Calculated properties

1. β-silver bismuth selenide, +2.4% uniaxial strain along [11-20]: MACE-MPA-0 (machine-learned potential) strain-induced change in total energy 2.214 meV atom⁻¹, uniaxial stress σ (positive in tension) 1.178 GPa
2. B1 lithium chloride, -1% biaxial strain in the (001) plane: PBE strain-induced change in total energy 0.685 meV atom⁻¹, mean in-plane stress (negative in compression) -0.651 GPa
3. IrSi (P213), +0.5% uniaxial strain along [001]: CHGNet 0.3.0 (machine-learned potential) strain-induced change in total energy -0.048 meV atom⁻¹, uniaxial stress σ (positive in tension) -0.157 GPa
4. SnSi2Ge3 (P3m1), +1% biaxial strain in the (0001) plane: r²SCAN strain-induced change in total energy 2.285 meV atom⁻¹, mean in-plane stress (negative in compression) 1.623 GPa
5. Al8C3Si3 (Cm), +2% biaxial strain in the (001) plane: MACE-MPA-0 (machine-learned potential) strain-induced change in total energy 4.336 meV atom⁻¹, mean in-plane stress (negative in compression) 2.283 GPa
6. Ti2TaNbAl12 (Pmmm), -1% uniaxial strain along [100]: SevenNet-l3i5 (machine-learned potential) strain-induced change in total energy 0.210 meV atom⁻¹, uniaxial stress σ (positive in tension) -0.417 GPa
7. BiSbS3, sheet, +6% biaxial strain in its plane: PBE strain-induced change in total energy 52.01 meV atom⁻¹, average in-plane stress (tensile positive) 4.526 N/m
8. 2H-gallium phosphide, -0.8% uniaxial strain along [0001]: BLYP+D3 strain-induced change in total energy 0.793 meV atom⁻¹, uniaxial stress σ (positive in tension) -1.488 GPa
9. ScInN2 (R-3m), +1.5% uniaxial strain along [0001]: PET-MAD-S 1.6 (machine-learned potential) strain-induced change in total energy 3.038 meV atom⁻¹, uniaxial stress σ (positive in tension) 5.378 GPa
10. Ta2SrBa3O9 (P-3m1), +1.6% biaxial strain in the (11-20) plane: PET-MAD-S 1.6 (machine-learned potential) strain-induced change in total energy 4.115 meV atom⁻¹, mean in-plane stress (negative in compression) 2.580 GPa
11. ordered Cs0.5K0.5Br (P-3m1), +1.5% biaxial strain in the (0001) plane: PET-OMat-S (machine-learned potential) strain-induced change in total energy 1.248 meV atom⁻¹, mean in-plane stress (negative in compression) 0.297 GPa
12. B2 TiRu (Pm-3m), +3% uniaxial strain along [001]: PBEsol (remark: doubtful) strain-induced change in total energy 13.08 meV atom⁻¹